Simulation summary

crystal & system & method & remark & result \\
\hline
InAs (F-43m) with Sn on 3.12% of the In sites (5.6×10²⁰ cm⁻³) & periodic array of neutral dopants, at the undoped r2SCAN+rVV10 lattice, no spin-orbit coupling & LAK on r2SCAN geometries & the same calculation in HSE06 missed its lab check & optical band gap widening of the undoped host with the same number of electrons in the rigid-band model 1.291 eV; optical mass for the same number of electrons added to the frozen bands of the undoped host 0.251 mₑ; bare plasma energy for the same number of electrons in the rigid bands of the undoped host 1.75 eV \\
InAs:Ge (F-43m, N_Ge = 2.8×10²⁰ cm⁻³, 1.56% of In sites) & without spin-orbit coupling, r2SCAN+rVV10 cell size and shape kept as before doping, periodically spaced neutral dopants & r2SCAN & the same calculation in HSE06 missed its lab check; the sampled k-points may miss some valleys & increase in the optical gap ΔEg,opt (undoped host, equal electron density in jellium) 1.287 eV; electron optical effective mass (undoped host, same electron concentration, jellium background) 0.233 mₑ; bare plasma energy of the jellium-doped host at the same electron density 1.28 eV \\
selenium-doped P6₃mc GaN with 2.08% substitution on the nitrogen sublattice (9.2×10²⁰ dopant atoms/cm³) & periodically doped with neutral impurities, r2SCAN cell parameters from before doping, excluding SOC & TASK on r2SCAN geometries & the same calculation in HSE06 missed its lab check & optical band gap widening of the undoped host with the same number of electrons in the rigid-band model 1.313 eV; optical mass for the same number of electrons added to the frozen bands of the undoped host 0.406 mₑ; bare plasma energy for the same number of electrons in the rigid bands of the undoped host 1.76 eV \\
antimony-doped P6₃mc ZnO with 1.39% substitution on the zinc sublattice (5.9×10²⁰ dopant atoms/cm³) & ordered neutral dopants, r2SCAN lattice parameters of the pristine host, site symmetry 3m, spin-orbit coupling neglected & LAK on r2SCAN geometries & the same calculation in HSE06 missed its lab check; another form is close in energy, and other methods may prefer it & optical band gap widening of the undoped host with the same number of electrons in the rigid-band model 0.923 eV; optical mass for the same number of electrons added to the frozen bands of the undoped host 0.398 mₑ; bare plasma energy for the same number of electrons in the rigid bands of the undoped host 1.43 eV \\
diamond-structure Ge (Fd-3m) in which Ga replaces 0.781% of the atoms (N_Ga = 3.4×10²⁰ cm⁻³) & periodic dopants in charge state q = 0, undoped lattice parameters from r2SCAN, w/o SOC, CB edge taken as Ec(L) & TASK on r2SCAN geometries & the same calculation in HSE06 missed its lab check & increase in the optical gap ΔEg,opt (undoped host, equal hole density in jellium) 0.454 eV; optical mass of the pristine host at the same hole density with compensating jellium 0.249 mₑ; unscreened Drude plasma frequency of the pure host with equivalent jellium-compensated hole doping 1.37 eV \\
zirconium-doped P6₃mc ZnO with 2.08% substitution on the zinc sublattice (8.8×10²⁰ dopant atoms/cm³) & periodically doped with neutral impurities, r2SCAN cell parameters from before doping, excluding SOC & r2SCAN & the same calculation in HSE06 missed its lab check & optical band gap widening of the undoped host with the same number of electrons in the rigid-band model 1.648 eV; optical mass for the same number of electrons added to the frozen bands of the undoped host 0.523 mₑ; bare plasma energy for the same number of electrons in the rigid bands of the undoped host 2.16 eV \\
diamond-structure Ge (Fd-3m) in which Te replaces 1.85% of the atoms (N_Te = 8.1×10²⁰ cm⁻³) & periodic dopants in charge state q = 0, undoped lattice parameters from r2SCAN, w/o SOC, CB edge taken as Ec(L) & HSE06 on r2SCAN geometries & this method missed its lab check; the sampled k-points may miss some valleys & increase in the optical gap ΔEg,opt (undoped host, equal electron density in jellium) 0.563 eV; electron optical effective mass (undoped host, same electron concentration, jellium background) 0.210 mₑ; bare plasma energy of the jellium-doped host at the same electron density 3.27 eV \\
β-Ga2O3 (C2/m) with F on 5.56% of the O sites (3.2×10²¹ cm⁻³) & periodic array of neutral dopants, site beside 3 Ga (1 of them tetrahedral), at the undoped r2SCAN lattice, site symmetry m, no spin-orbit coupling & LAK on r2SCAN geometries & the same calculation in HSE06 missed its lab check; another form is close in energy, and other methods may prefer it & optical band gap widening of the undoped host with the same number of electrons in the rigid-band model 1.893 eV; optical mass for the same number of electrons added to the frozen bands of the undoped host 0.587 mₑ; bare plasma energy for the same number of electrons in the rigid bands of the undoped host 2.73 eV \\
InGaZnO4 (R3m) with Ge on 25% of the Ga sites (3.1×10²¹ cm⁻³) & crystal with Ga and Zn in separate layers, periodic array of neutral dopants, at the undoped r2SCAN lattice, no spin-orbit coupling & TASK on r2SCAN geometries & the same calculation in HSE06 missed its lab check & optical band gap widening of the undoped host with the same number of electrons in the rigid-band model 1.906 eV; optical mass for the same number of electrons added to the frozen bands of the undoped host 0.655 mₑ; bare plasma energy for the same number of electrons in the rigid bands of the undoped host 2.54 eV \\
Ge (Fd-3m) with B on 1.56% of the Ge sites (6.8×10²⁰ cm⁻³) & periodic array of neutral dopants, at the undoped r2SCAN lattice, no spin-orbit coupling, conduction band edge taken at L & TASK on r2SCAN geometries & the same calculation in HSE06 missed its lab check & increase in the optical gap ΔEg,opt (undoped host, rigid bands, equal hole density) 0.671 eV; optical effective mass m*_opt (undoped host, rigid bands, same hole concentration) 0.267 mₑ; ħω_p (unscreened, undoped host in the RBA, equal hole density) 1.88 eV \\
GaAs:Te (F-43m, N_Te = 6.9×10²⁰ cm⁻³, 3.12% of As sites) & periodically doped with neutral impurities, r2SCAN cell parameters from before doping, excluding SOC & TASK on r2SCAN geometries & the same calculation in HSE06 missed its lab check; the sampled k-points may miss some valleys & increase in the optical gap ΔEg,opt (undoped host, equal electron density in jellium) 0.710 eV; electron optical effective mass (undoped host, same electron concentration, jellium background) 0.208 mₑ; bare plasma energy of the jellium-doped host at the same electron density 2.13 eV \\
R3m InGaZnO₄ with 25% of the Ga atoms replaced by Hf (3.1×10²¹ cm⁻³) & periodically doped crystal, Ga and Zn segregated by layer, neutral dopants, cell held at the pristine r2SCAN size and shape, no spin-orbit interaction & TASK on r2SCAN geometries & the same calculation in HSE06 missed its lab check & optical band gap widening of the undoped host with the same number of electrons in the rigid-band model 1.906 eV; optical mass for the same number of electrons added to the frozen bands of the undoped host 0.655 mₑ; bare plasma energy for the same number of electrons in the rigid bands of the undoped host 2.54 eV \\
InGaZnO4 (R3m) with Si on 25% of the In sites (3.1×10²¹ cm⁻³) & crystal with Ga and Zn in separate layers, periodic array of neutral dopants, at the undoped r2SCAN lattice, no spin-orbit coupling & HSE06 on r2SCAN geometries & this method missed its lab check & optical band gap widening of the undoped host with the same number of electrons in the rigid-band model 2.012 eV; optical mass for the same number of electrons added to the frozen bands of the undoped host 0.637 mₑ; bare plasma energy for the same number of electrons in the rigid bands of the undoped host 2.58 eV \\
P63mc ZnO containing 1.2×10²¹ cm⁻³ of Ga_Zn substitutional defects (2.78% of Zn sites) & periodically doped with neutral impurities, r2SCAN cell parameters from before doping, excluding SOC & HSE06 on r2SCAN geometries & this method missed its lab check & optical band gap widening of the undoped host with the same number of electrons in the rigid-band model 1.320 eV; optical mass for the same number of electrons added to the frozen bands of the undoped host 0.447 mₑ; bare plasma energy for the same number of electrons in the rigid bands of the undoped host 1.90 eV \\
R3m InGaZnO₄ with 25% of the Zn atoms replaced by Si (3.1×10²¹ cm⁻³) & periodically doped crystal, Ga and Zn segregated by layer, neutral dopants, cell held at the pristine r2SCAN size and shape, no spin-orbit interaction & HSE06 on r2SCAN geometries & this method missed its lab check & optical band gap widening of the undoped host with the same number of electrons in the rigid-band model 2.753 eV; optical mass for the same number of electrons added to the frozen bands of the undoped host 0.764 mₑ; bare plasma energy for the same number of electrons in the rigid bands of the undoped host 3.33 eV \\
InAs:C (F-43m, N_C = 6.6×10²⁰ cm⁻³, 3.7% of As sites) & without spin-orbit coupling, r2SCAN+rVV10 cell size and shape kept as before doping, periodically spaced neutral dopants & LAK on r2SCAN geometries & the same calculation in HSE06 missed its lab check & energy upshift ΔE of the fundamental absorption edge 0.230 eV; hole optical effective mass 0.510 mₑ; unscreened free-carrier plasma energy 1.33 eV \\
SnO2 (P42/mnm) with P on 6.25% of the Sn sites (1.7×10²¹ cm⁻³) & periodic array of neutral dopants, at the undoped r2SCAN lattice, no spin-orbit coupling & TASK on r2SCAN geometries & the same calculation in HSE06 missed its lab check & optical band gap widening of the undoped host with the same number of electrons in the rigid-band model 1.736 eV; optical mass for the same number of electrons added to the frozen bands of the undoped host 0.458 mₑ; bare plasma energy for the same number of electrons in the rigid bands of the undoped host 2.28 eV \\
crystalline germanium (Fd-3m) doped to 1.4×10²¹ cm⁻³ with substitutional boron (3.12 atomic percent) & periodic dopants in charge state q = 0, undoped lattice parameters from r2SCAN, w/o SOC, CB edge taken as Ec(L) & HSE06 on r2SCAN geometries & this method missed its lab check & increase in the optical gap ΔEg,opt (undoped host, rigid bands, equal hole density) 0.883 eV; optical effective mass m*_opt (undoped host, rigid bands, same hole concentration) 0.318 mₑ; ħω_p (unscreened, undoped host in the RBA, equal hole density) 2.44 eV \\
InGaZnO4 (R3m) with Ge on 25% of the Zn sites (3.1×10²¹ cm⁻³) & crystal with Ga and Zn in separate layers, periodic array of neutral dopants, at the undoped r2SCAN lattice, no spin-orbit coupling & HSE06 on r2SCAN geometries & this method missed its lab check & optical band gap widening of the undoped host with the same number of electrons in the rigid-band model 2.753 eV; optical mass for the same number of electrons added to the frozen bands of the undoped host 0.764 mₑ; bare plasma energy for the same number of electrons in the rigid bands of the undoped host 3.33 eV \\
Ge (Fd-3m) with Al on 1.85% of the Ge sites (8.1×10²⁰ cm⁻³) & periodic array of neutral dopants, at the undoped r2SCAN lattice, no spin-orbit coupling, conduction band edge taken at L & TASK on r2SCAN geometries & the same calculation in HSE06 missed its lab check & energy upshift ΔE of the fundamental absorption edge 0.709 eV; hole optical effective mass 0.278 mₑ; unscreened free-carrier plasma energy 2.00 eV \\
InAs (F-43m) with Ge on 3.7% of the As sites (6.6×10²⁰ cm⁻³) & periodic array of neutral dopants, at the undoped r2SCAN+rVV10 lattice, no spin-orbit coupling & TASK on r2SCAN geometries & the same calculation in HSE06 missed its lab check & increase in the optical gap ΔEg,opt (undoped host, rigid bands, equal hole density) 0.403 eV; optical effective mass m*_opt (undoped host, rigid bands, same hole concentration) 0.464 mₑ; ħω_p (unscreened, undoped host in the RBA, equal hole density) 1.40 eV \\
GaAs:C (F-43m, N_C = 3.4×10²⁰ cm⁻³, 1.56% of As sites) & periodically doped with neutral impurities, r2SCAN cell parameters from before doping, excluding SOC & r2SCAN & the same calculation in HSE06 missed its lab check & energy upshift ΔE of the fundamental absorption edge 0.198 eV; hole optical effective mass 0.403 mₑ; unscreened free-carrier plasma energy 1.08 eV \\
R3m InGaZnO₄ with 11.1% of the In atoms replaced by W (1.4×10²¹ cm⁻³) & ordered uncharged dopants of point symmetry m, crystal with separate gallium and zinc layers, r2SCAN-optimized lattice of the undoped material, spin-orbit effects ignored & LAK on r2SCAN geometries & the same calculation in HSE06 missed its lab check; dopant states pin the Fermi level, so the carrier count is an estimate & optical band gap widening of the undoped host with the same number of electrons in the rigid-band model 0.754 eV; optical mass for the same number of electrons added to the frozen bands of the undoped host 0.357 mₑ; bare plasma energy for the same number of electrons in the rigid bands of the undoped host 1.36 eV \\
GaAs (F-43m) with a substitutional tin concentration of 1.4×10²¹ cm⁻³ (6.25% of the gallium sublattice) & periodically doped with neutral impurities, r2SCAN cell parameters from before doping, excluding SOC & r2SCAN & the same calculation in HSE06 missed its lab check & optical band gap widening of the undoped host with the same number of electrons in the rigid-band model 0.962 eV; optical mass for the same number of electrons added to the frozen bands of the undoped host 0.234 mₑ; bare plasma energy for the same number of electrons in the rigid bands of the undoped host 2.84 eV \\
Ge (Fd-3m) with In on 1.85% of the Ge sites (8.1×10²⁰ cm⁻³) & periodic array of neutral dopants, at the undoped r2SCAN lattice, no spin-orbit coupling, conduction band edge taken at L & HSE06 on r2SCAN geometries & this method missed its lab check & energy upshift ΔE of the fundamental absorption edge 0.537 eV; hole optical effective mass 0.294 mₑ; unscreened free-carrier plasma energy 1.95 eV \\
GaAs:S (F-43m, N_S = 3.4×10²⁰ cm⁻³, 1.56% of As sites) & periodically doped with neutral impurities, r2SCAN cell parameters from before doping, excluding SOC & LAK on r2SCAN geometries & the same calculation in HSE06 missed its lab check & optical band gap widening of the undoped host with the same number of electrons in the rigid-band model 0.524 eV; optical mass for the same number of electrons added to the frozen bands of the undoped host 0.191 mₑ; bare plasma energy for the same number of electrons in the rigid bands of the undoped host 1.58 eV \\
GaAs (F-43m) with Se on 3.12% of the As sites (6.9×10²⁰ cm⁻³) & periodic array of neutral dopants, at the undoped r2SCAN lattice, no spin-orbit coupling & HSE06 on r2SCAN geometries & this method missed its lab check & optical band gap widening of the undoped host with the same number of electrons in the rigid-band model 0.795 eV; optical mass for the same number of electrons added to the frozen bands of the undoped host 0.196 mₑ; bare plasma energy for the same number of electrons in the rigid bands of the undoped host 2.20 eV \\
InP (F-43m) with Mg on 3.12% of the In sites (6.1×10²⁰ cm⁻³) & periodic array of neutral dopants, at the undoped r2SCAN+rVV10 lattice, no spin-orbit coupling & r2SCAN & the same calculation in HSE06 missed its lab check & energy upshift ΔE of the fundamental absorption edge 0.366 eV; hole optical effective mass 0.530 mₑ; unscreened free-carrier plasma energy 1.26 eV \\
diamond-structure Ge (Fd-3m) in which Ga replaces 1.85% of the atoms (N_Ga = 8.1×10²⁰ cm⁻³) & periodic dopants in charge state q = 0, undoped lattice parameters from r2SCAN, w/o SOC, CB edge taken as Ec(L) & TASK on r2SCAN geometries & the same calculation in HSE06 missed its lab check & increase in the optical gap ΔEg,opt (undoped host, equal hole density in jellium) 0.745 eV; optical mass of the pristine host at the same hole density with compensating jellium 0.275 mₑ; unscreened Drude plasma frequency of the pure host with equivalent jellium-compensated hole doping 2.02 eV \\
β-Ga2O3 (C2/m) with Br on 2.78% of the O sites (1.6×10²¹ cm⁻³) & periodic array of neutral dopants, site beside 3 Ga (1 of them tetrahedral), at the undoped r2SCAN lattice, no spin-orbit coupling & TASK on r2SCAN geometries & the same calculation in HSE06 missed its lab check; forms that distort the whole host were lower & optical band gap widening of the undoped host with the same number of electrons in the rigid-band model 1.293 eV; optical mass for the same number of electrons added to the frozen bands of the undoped host 0.492 mₑ; bare plasma energy for the same number of electrons in the rigid bands of the undoped host 2.11 eV \\
InP (F-43m) with Be on 6.25% of the In sites (1.2×10²¹ cm⁻³) & periodic array of neutral dopants, at the undoped r2SCAN+rVV10 lattice, no spin-orbit coupling & TASK on r2SCAN geometries & the same calculation in HSE06 missed its lab check & increase in the optical gap ΔEg,opt (undoped host, rigid bands, equal hole density) 0.502 eV; optical effective mass m*_opt (undoped host, rigid bands, same hole concentration) 0.520 mₑ; ħω_p (unscreened, undoped host in the RBA, equal hole density) 1.80 eV \\
crystalline germanium (Fd-3m) doped to 1.4×10²¹ cm⁻³ with substitutional indium (3.12 atomic percent) & periodic dopants in charge state q = 0, undoped lattice parameters from r2SCAN, w/o SOC, CB edge taken as Ec(L) & TASK on r2SCAN geometries & the same calculation in HSE06 missed its lab check & energy upshift ΔE of the fundamental absorption edge 0.827 eV; hole optical effective mass 0.299 mₑ; unscreened free-carrier plasma energy 2.51 eV \\